{"formula": "B1 CaTe", "xc": "HSEsol", "elastic constant C33 [GPa]": 94.3, "elastic constant C44 [GPa]": 20.3, "elastic constant C66 [GPa]": 20.3}